Calculated properties

| Crystal | Symmetry | System | Method | Remark | Result |
|---|---|---|---|---|---|
| S-substitutional Ni in freestanding ML 1T-HfS2 | - | - | rev-vdW-DF2 | not checked against measurements | neutral formation energy from fcc Ni and α-S 3.64 eV |
| AlAs | F-43m, No. 216 | primary knock-on arsenic atom, PKA bonded to 4 Al, 144-atom supercell, T = 0 K, recoil about 3° off [100] and 52° from the direction to a bonded neighbor, impact parameter 1.9 Å with the Al atom 4.3 Å ahead | r2SCAN molecular dynamics | - | maximum displacement of the primary knock-on atom after a recoil of 6.91 eV 1.64 angstrom; maximum displacement of the primary knock-on atom after a recoil of 8.29 eV 1.92 angstrom; maximum displacement of the primary knock-on atom after a recoil of 9.95 eV 2.58 angstrom; maximum displacement of the primary knock-on atom after a recoil of 11.9 eV 3.12 angstrom; maximum displacement of the primary knock-on atom after a recoil of 13.1 eV 3.61 angstrom; maximum displacement of the primary knock-on atom after a recoil of 14.3 eV 5.35 angstrom |
| gaseous CF3OCF3 | - | name: bis(trifluoromethyl) ether | binary-encounter-Bethe (BEB) theory on G0W0 levels//ωB97X-D3(BJ) | this method missed its lab check | maximum total electron ionization cross section σ_max 10.9 Å² |
| the aqueous cleavage of the Si-N bond of Si(NH2)(OH)2-N(SiH3)2 (a cluster model of silicon nitride) by F⁻ with NH4⁺ | - | 3 further explicit waters, etchant at 1 mol/L, its parts already together, associative path | LC-ωPBE-D3(BJ)/SMD//B3LYP-D4 | this method missed its lab check; the change with temperature is unreliable; ωB97M-V's Si-N barriers are far below those from measured etch rates | log10 k (Eyring, per bond, k in s⁻¹, 80 °C, 1 M preassociated etchant) 3.9 |
| α-Ga2O3 (R-3c) with Ce at 3.12% of the Ga positions and a dopant density of 1.3 × 10²¹ /cm³ | - | periodic charge-neutral doping, pristine r2SCAN lattice constants, SOC not included | r²SCAN | not checked against measurements; dopant states pin the Fermi level, so the carrier count is an estimate; the valence band edge is ill-defined | mean energy of the second-lowest majority-spin Ce f level in the conduction band (above the valence band edge) 5.33 eV; bottom of the second-lowest majority-spin Ce f level in the conduction band (above the valence band edge) 5.25 eV; top of the second-lowest majority-spin Ce f level in the conduction band (above the valence band edge) 5.46 eV; filling of the second-lowest majority-spin Ce f level in the conduction band 0.0 %; share on Ce of the second-lowest majority-spin Ce f level in the conduction band 90 % |
| polar orthorhombic (Pca21) Hf0.25Zr0.75O2 with Al on 6.25% of the cation sites and compensating vacancies on 1.56% of the O sites | - | stress-free, one quasi-random Zr23Hf7Al2O63 cell, uniform polarization reversal with oxygen crossing the cation planes, through Pbcm | r²SCAN | the same calculation in r2SCAN+rVV10 missed its lab check; real films switch at far lower fields | intrinsic coercive field for forward switching, from the steepest slope of the energy path 17.6 MV/cm; backward-switching intrinsic E_c, from the steepest gradient of the energy–polarization path 14.1 MV/cm |
| gaseous Zr(NHMe)(NMe2)3 | - | name: tris(dimethylamido)(methylamido)zirconium | PBE0-D3(BJ)//ωB97X-D3(BJ) | not checked against measurements; the ion is at best metastable | adiabatic electron affinity -0.40 eV; vertical electron detachment energy of the anion 0.40 eV |
| capacitor at V = 0 (film: wurtzite AlN (0001), both electrodes: TiN (111) with Ti termination) | - | 8 cation planes thick, rock-salt TiN strained to fit the film, abrupt single-domain model, with 1/3 N removed for each outermost cation at its top interface, polarized toward the top interface | r2SCAN+rVV10 | not checked against measurements; includes any change in the interface's reconstruction | energy change from the stoichiometric interface (relative to N2 at 0 K, uncorrected) 4.30 eV per N removed |
| RhSi | Pnma, No. 62 | randomly distributed substitutional Cl on Si sites, 12% of Si sites, equivalent to 6.0 per 100 total lattice sites, no thermal vibrations, isotropic average | PBEsol + Kubo-Greenwood | the host has few or slow carriers, so it may be off severalfold; a cell changed shape, which a film might not allow | residual resistivity ρ_0 257 micro-ohm cm; residual resistivity per unit defect concentration 43 μΩ cm per % of sites |
| the aqueous cleavage of the Si-Si bond of Si(OH)3-Si(SiH3)3 (a cluster model of silicon) by F⁻ | - | 3 further explicit waters, etchant at 1 mol/L, associative path | ωB97M-V/SMD//B3LYP-D4 | this method missed its lab check | ΔE‡_elec(gas) contribution to ΔG‡ (25 °C) -133.2 kJ/mol; continuum solvation component of the Gibbs free energy barrier at 25 °C 90.1 kJ/mol; ZPE contribution to ΔG‡ at 25 °C 18.9 kJ/mol; thermal contribution to the activation enthalpy (excluding zero-point energy) at 25 °C -6.6 kJ/mol; −TΔ‡S (25 °C) 71.6 kJ/mol |
| hydroxylated wurtzite ZnO(0001) surface with 5.6 OH per nm² in bridge sites | - | surface Zn atom (bonded to 3 O, and to Cl of the adsorbate; 1.3 Å below the adsorbate-free surface's top heavy atom) beside intact adsorbed AlCl3, coverage 0.92 × 10¹⁴ cm⁻² | PBEsol ΔSCF on r2SCAN+rVV10 geometries | its lab check passed, but had no case like this; the slab has an unscreened polarization field; partly dissociated, with a bond stretched by over 18%; the slab's own field lowers the top's lines by roughly 0.2 eV against the substrate's; its calibration, in a metal, may not carry over; at best metastable, as a reacted form is lower; a bond of the surface opens | Zn 2p3/2 binding energy (referenced to the vacuum level of the adsorbate-free surface, calibrated to one measured line) 1024.55 eV |
| Co-for-Ni substitution at the (101) twin interface in MnP-type NiSi | - | one solute per 1.01 nm² of GB, occupying the most loosely packed Ni site | r²SCAN | not checked against measurements | energy change on moving the solute from a substitutional site in bulk NiSi to the segregation site 0.32 eV |
| the reaction AlClI3* → AlClI2* + I* on Al/Cu-terminated θ-CuAl2(101) | - | - | rev-vdW-DF2 | - | d_TS(Al-I), breaking bond 2.74 angstrom; abs(ν_imag) at the TS, rigid slab 68 cm-1; q_Bader(ads) at the TS -0.65 e; ZPE correction to the forward barrier -0.01 eV |
| the gas-phase oxidative addition Ir(hfac)(CO)2 + HCl → IrH(hfac)Cl(CO)2 | - | hfac: hexafluoroacetylacetonate | ωB97M-V//ωB97X-D3(BJ) | - | Eckart tunneling coefficient of the highest-lying transition state at 100 °C 1.4; Eckart tunneling coefficient of the highest-lying transition state at 200 °C 1.3; Eckart tunneling coefficient of the highest-lying transition state at 300 °C 1.2; Eckart tunneling coefficient of the highest-lying transition state at 400 °C 1.1 |
| HfZrO4 | P21, No. 4 | zirconium-site manganese (MnZr), atomically ordered alloy | HSE06 | less sure for a partly filled d or f shell; the host's gap may be too narrow; this method missed its lab check | E(1+/0) - E_VBM 0.87 eV; E_CBM - E(1+/0) 4.87 eV; E(0/1-) - E_VBM 1.79 eV; E_CBM - E(0/1-) 3.95 eV; E(1-/2-) - E_VBM 2.70 eV; E_CBM - E(1-/2-) 3.04 eV |
| amorphous In-Zn mixed oxide with a molar In-to-Zn ratio of 5:1 | - | O atom (bonded to 2 In and 2 Zn; 2.48 Å from the defect) at interstitial H (charge -1; as H on metal; nearest metals In at 1.8 Å, Zn at 1.9 Å, In at 2.8 Å, Zn at 2.9 Å and In at 2.9 Å) | r²SCAN | not checked against measurements; a learned potential made the glass; usually not the lowest form at this charge; without the cell's charged background, about 0.2 eV higher per unit of positive charge; with the core hole its sign may differ | initial-state contribution to the O 1s binding energy shift from the average over O atoms in the defect-free film 0.43 eV; initial-state contribution to the O 1s binding energy shift, referenced to the same atom with no defect present -0.04 eV |
| initially bare β-Si3N4(10-10) surface at an adsorbed H coverage of 3.0 nm⁻² | - | surface unit cell of 1.32 nm² | r2SCAN+rVV10 | a rebuilt layer, which a real surface needn't reach | energy of the highest occupied electronic state in the slab's upper half, with the vacuum level at zero -5.08 eV; lowest unoccupied eigenvalue of the upper half of the slab, aligned to the vacuum level -2.69 eV |
| amorphous In-Ga mixed oxide with a molar In-to-Ga ratio of 1:1 | - | Ga atom (bonded to 4 O; 3.42 Å from the defect) at an O vacancy (charge +2; the missing O was bonded to 1 In and 2 Ga; nearest metals Ga at 1.8 Å, Ga at 2.3 Å, In at 2.5 Å, In at 3.1 Å and In at 3.4 Å) | LAK on r2SCAN geometries | such values missed their lab check; a learned potential made the glass | C_Q(⁷¹Ga) 16.2 MHz |
| wurtzite AlN | P63mc, No. 186 | pair made of aluminum-site calcium and aluminum-site silicon (CaAl–SiAl), charge +1, spin 1/2, about C1 symmetry, nucleus: Al with 4 N at 1.86 to 1.90 Å, 1.9 Å from the atom with the most spin, the lower in isotropic coupling's size of 2 such | DD-PBE0 on HSE06 geometries | - | quadrupole coupling constant C_Q(²⁷Al) 6.49 MHz; site spin magnetisation (Voronoi-cell integration) -0.004 electrons |
| gaseous NiMe2(tmeda) | - | name: dimethyl(tetramethylethylenediamine)nickel | G0W0@ωB97X-D3(BJ)//ωB97X-D3(BJ) | not checked against measurements | ionization energy of occupied level 13, counted from the highest, degenerate levels grouped 13.4 eV; ionization energy of occupied level 14, counted from the highest, degenerate levels grouped 13.7 eV; ionization energy of occupied level 15, counted from the highest, degenerate levels grouped 14.0 eV; ionization energy of occupied level 16, counted from the highest, degenerate levels grouped 14.5 eV; ionization energy of occupied level 17, counted from the highest, degenerate levels grouped 14.8 eV; ionization energy of occupied level 18, counted from the highest, degenerate levels grouped 15.6 eV |
| monoclinic HfO2 | - | pair made of hafnium-site lanthanum and hafnium-site niobium (LaHf–NbHf), charge +2, spin 1, about C1 symmetry, nucleus: Nb with 7 O at 1.87 to 2.27 Å, part of the defect, 7.77 Å from the atom with the most spin | HSE06 | not checked against measurements; the sign means little, as η is near 1 | C_Q(⁹³Nb) 74.2 MHz; asymmetry of the EFG tensor 0.93 |
| O interstitial near the m-HfO2(001)/a-SiO2 interface | - | 2.2 Å into the monoclinic HfO2 from interface 1, bonded to 2 Hf + 1 O at charge +2, bonded to 2 Hf + 1 Si at charge -2 | HSE06 | one site in one model; the defect moves or rebonds away from this site; not converged with the cell's size; its depth differs with its charge; this method missed its lab check; includes rebonding | ΔQ between the relaxed geometries of charge states 0 and -2 24.0 amu^½ Å |
| chlorine incorporated in place of oxygen in an amorphous oxide of In, Ga and Zn in the atomic ratio 2:2:1 | - | avg. over sites | HSE06 (relaxed in HSE06) | a learned potential made the glass; not checked against measurements; a lower hop is often missed; one hop doesn't show how mobile it is; the sites that gave a value needn't be typical | lowest single-hop migration barrier of Cl, charge +1 1.16 eV |
| monoclinic As2Se3 | - | arsenic-site platinum (PtAs), Wyckoff site 4e with 3 Se neighbors at an average distance of 2.42 Å, chemical potentials set to those of the pure elements | HSE06 | a hybrid suits this metal reservoir poorly; not checked against measurements | defect formation energy at mid-gap 0.74 eV; stable charge state q at midgap E_F 0.00 e; ΔE_f(q = +1) with the Fermi energy at the VBM 0.19 eV; ΔE_f(q = 0) with the Fermi energy at the VBM 0.74 eV; ΔE_f(q = -1) with the Fermi energy at the VBM 1.98 eV; ΔE_f(q = -2) with the Fermi energy at the VBM 3.61 eV |